Simulation summary

| crystal | symmetry | functional | density of states within about 0.4 eV of the Fermi level [states/eV per atom] |
|---|---|---|---|
| CaInAl2As | P3m1, No. 156 | DFT-PBE | 0.367 |